Simulation summary

Formula	Symmetry	Case	Functional	Remark	Result
SnGe	P-1	-	optPBE-vdW	-	density of states within about 0.4 eV of the Fermi energy 0.081 states/eV per atom
W$_2$S$_3$Te	P2/m	two-dimensional (2D) nanosheet, 3-layer stack	r2SCAN+D3(BJ)-ATM+SOC	doubtful	EA 3.5 eV